DFT (PBEsol) predicts that In4GaP5 (space group I-4m2) has an E_form of -0.23 eV atom⁻¹.

HSE06 hybrid DFT gives tetragonal Ni4Ti (space group I4/m, No. 87) (remark: doubtful: it includes the strain energy of another functional's geometry) an E_form of -0.17 eV atom⁻¹.

PET-MAD-S 1.6 (machine-learned potential) predicts that orthorhombic Ir3RuSi2 (space group Pmc21, No. 26) has an E_form of -0.50 eV atom⁻¹.

SOGGA gives tetragonal NbPt5V4 (space group P4/mmm, No. 123) (remark: doubtful: it includes the strain energy of another functional's geometry) an E_form of -0.58 eV atom⁻¹.

r2SCAN meta-GGA predicts that Ba3Os2RuRh3P6 (space group F222) has an E_form of -1.05 eV atom⁻¹.

rVV10 gives orthorhombic ordered ZrI2.5Cl0.5 (space group Amm2, No. 38) an E_form of -1.41 eV atom⁻¹.

HSE06 hybrid DFT gives tetragonal calcium titanium sulfide (space group I4/mcm, No. 140) an E_form of -1.65 eV atom⁻¹.

MACE-MPA-0 (machine-learned potential) predicts that monoclinic Al8As7B2P2Sb (space group Pm, No. 6) has an E_form of -0.24 eV atom⁻¹.

DFT-LDA gives monoclinic Al4O12ScY3 (space group Pm, No. 6) (remark: doubtful: it includes the strain energy of another functional's geometry) an E_form of -3.70 eV atom⁻¹.

vdW-DF2 gives orthorhombic La7Sr (space group Immm, No. 71) (remark: doubtful: it includes the strain energy of another functional's geometry) an E_form of 0.05 eV atom⁻¹.

r2SCAN meta-GGA gives tetragonal Si2TiZr2 (space group P4/mbm, No. 127) an E_form of -0.90 eV atom⁻¹.

PET-OMat-S (machine-learned potential) gives orthorhombic ordered Fe3Al0.75Ga0.25 (space group Imm2, No. 44) an E_form of -0.16 eV atom⁻¹.

LAK gives monoclinic Br2CsIn (space group C2/c, No. 15) (remark: doubtful: it includes the strain energy of another functional's geometry) an E_form of -1.60 eV atom⁻¹.

DFT (PBEsol) gives cubic F6HgLiRb2 (space group Fm-3m, No. 225) an E_form of -2.18 eV atom⁻¹.

PET-OMat-S (machine-learned potential) gives monoclinic Cu8NbV3 (space group C2/m, No. 12) an E_form of 0.12 eV atom⁻¹.

DFT (PBEsol) predicts that hexagonal C2InNb4Ni (space group P-6m2, No. 187) has an E_form of -0.43 eV atom⁻¹.